With PBEsol, we obtain for the band of the O-H stretch of weakly hydrogen-bonded OH bonded to Si (the lower in wavenumber of 2 such; 2 modes per cell) at the reacting site before the step O-H* + HfCp2Me2 → O-Hf(C5H5)2Me* + CH4 on α-cristobalite SiO2(101) with 4.9 single silanols per nm² (1.6 nm² cell) (remark: not checked against measurements) an I_IR per cell (E ⊥ surface) of 28 km/mol.